DFT results

PbFCl-type NdSF (001) deposited on cubic Si (110), coincidence cell 3 by r2SCAN+rVV10 => W_sep 1.10 J m⁻², d_min (film–substrate) 2.22 Å, interface dipole barrier -0.707 eV
orthorhombic NbB (010) deposited on cubic ZrN (100), coincidence cell 2 by r2SCAN+rVV10 => W_sep 2.41 J m⁻², d_min (film–substrate) 2.37 Å, contact potential difference 1.94 eV
IrRh7 in Fm-3m, No. 225 by DFT-r2SCAN => incompressibility 296 GPa
Ccce AuSn4(110) on Pn-3m SiC2N4(100), fit 2 by r2SCAN+rVV10 => d_min (film–substrate) 2.24 Å
trigonal TiSe2 (0001) deposited on monoclinic Sc2Si2O7 (110) by r2SCAN+rVV10 => d_min (film–substrate) 3.01 Å, interface dipole barrier -0.113 eV
trigonal CaMg2As2 (0001) deposited on cubic Si (110), coincidence cell 3 by r2SCAN+rVV10 => W_sep 1.03 J m⁻², d_min (film–substrate) 2.52 Å, interface dipole barrier -1.92 eV
tetragonal CuAl2 (101) deposited on tetragonal K2HgO2 (101), coincidence cell 3 by r2SCAN+rVV10 => d_min (film–substrate) 1.72 Å, interface dipole barrier 3.53 eV
Fm-3m Na2Se(110) on F-43m InAs(110), fit 3 by r2SCAN+rVV10 with HSE06 band edges => VBM of the film relative to the substrate -1.66 eV, CBM of the film relative to the substrate 0.997 eV
hexagonal Sc2O2S (0001) deposited on orthorhombic Cu2CdGeS4 (110) by r2SCAN+rVV10 => W_sep 0.412 J m⁻², d_min (film–substrate) 2.28 Å, interface dipole barrier -0.348 eV
InSe (0001) [P63/mmc] covered by tetragonal AlInP2 (100) [zincblende (110)] by r2SCAN+rVV10 with HSE06 band edges => VBM of the film relative to the substrate -0.0679 eV, CBM of the film relative to the substrate 0.997 eV
face-centered cubic Au (111) deposited on rhombohedral Y6WO12 (10-11) by r2SCAN+rVV10 => d_min (film–substrate) 2.25 Å, interface dipole barrier 1.16 eV
orthorhombic RuB2 (100) deposited on tetragonal MgH2 (100), coincidence cell 2 by r2SCAN+rVV10 (remark: this method failed a lab check: work of separation) => W_sep 2.29 J m⁻²
orthorhombic CaSnO3 (010) deposited on tetragonal BiOCl (001) by r2SCAN+rVV10 => W_sep 0.545 J m⁻², d_min (film–substrate) 2.80 Å, interface dipole barrier 0.751 eV
Cmc21 Gd3GaO6(110) on Pnma GeS(100), fit 2 by r2SCAN+rVV10 with HSE06 band edges (remark: 4f levels left out) => VBM of the film relative to the substrate -2.72 eV, CBM of the film relative to the substrate 0.919 eV
face-centered cubic Al (100) deposited on cubic RuTe2 (100) by r2SCAN+rVV10 (remark: this method failed a lab check: work of separation) => W_sep 1.26 J m⁻²
Tl (0001) on TiAl-terminated Ti3AlN (111) by r2SCAN+rVV10 => W_sep 2.01 J m⁻², work of adhesion Wad (at most 2γ_metal) 0.938 J m⁻², equilibrium contact angle 0 deg, interlayer distance at the interface 2.42 Å
TiSi2 (001) [Fddd] deposited on fcc Cu (111), coincidence cell 2 by r2SCAN+rVV10 => W_sep 2.87 J m⁻², d_min (film–substrate) 2.31 Å, contact potential difference -1.15 eV
orthorhombic SrCO3 (101) with a cubic YZn (110) overlayer by r2SCAN+rVV10 with HSE06 band edges (remark: this method failed a lab check: a barrier's change between two metals on one substrate) => ΦBn 1.39 eV, ΦBp 5.01 eV
La/CdS (10-10) metal-semiconductor junction by r2SCAN with HSE06 band edges (remark: this method failed a lab check: a barrier's change between two contacts on one III–V crystal; this method failed a lab check: a barrier's change between two nitrides or other such compounds on Si or Ge) => ΦBn -0.225 eV, ΦBp 2.39 eV
TiO2 (100) [P42/mnm] covered by monoclinic Al2O3 (100) by r2SCAN+rVV10 with HSE06 band edges => VBM of the film relative to the substrate -0.0346 eV, CBM of the film relative to the substrate 3.23 eV
P6/mmm HfB2(0001) on F-43m ErAuSn(110) by r2SCAN+rVV10 (remark: this method failed a lab check: work of separation) => W_sep 3.32 J m⁻²
Fe3CoB4 in Pm by DFT-r2SCAN => incompressibility 238 GPa
rhombohedral LiTaO3 (11-20) deposited on rhombohedral ZnPdF6 (11-20) by r2SCAN+rVV10 => W_sep 1.27 J m⁻², d_min (film–substrate) 1.87 Å, interface dipole barrier -0.835 eV
A15 W (100) deposited on cubic Lu2Ti2O7 (100) by r2SCAN+rVV10 => d_min (film–substrate) 1.89 Å, interface dipole barrier 0.0687 eV
amorphous SiO2 with an Ir3Cr metal gate by r2SCAN with HSE06 band edges (remark: a learned potential made the glass; doubtful) => ΦBp 4.59 eV
Hf3Si on amorphous HfO2 by r2SCAN with HSE06 band edges (remark: a learned potential made the glass; doubtful) => ΦBp 4.37 eV
cubic CaO (100) with a body-centered cubic Nb (100) overlayer by r2SCAN+rVV10 with HSE06 band edges (remark: this method failed a lab check: a barrier's change between two metals on one substrate) => ΦBn 0.733 eV, ΦBp 4.58 eV
Fm-3m La(100) on I-4 Cu2ZnSnS4(100) by r2SCAN+rVV10 => d_min (film–substrate) 2.81 Å
ZnSTe (Te content 31.25%)/ZnSeTe (Te content 37.5%) heterostructure on ZnSe(001) by HSE06 + spin-orbit coupling => CBM of the second layer relative to the first layer 0.129 eV, VBM of the first layer relative to the second layer -0.281 eV, calculated energy gap of the first layer 2.03 eV, calculated energy gap of the second layer 1.88 eV
chalcopyrite CdSiAs2 in I-42d by r2SCAN+rVV10 => volume per atom 23.7 A^3/atom
body-centered cubic V (110) deposited on tetragonal Ta2B (211), coincidence cell 3 by r2SCAN+rVV10 => W_sep 5.81 J m⁻², d_min (film–substrate) 2.30 Å, contact potential difference 0.536 eV
hexagonal Ti (10-10) deposited on body-centered cubic Nb (110) by r2SCAN+rVV10 => W_sep 4.27 J m⁻², d_min (film–substrate) 2.48 Å, contact potential difference -0.824 eV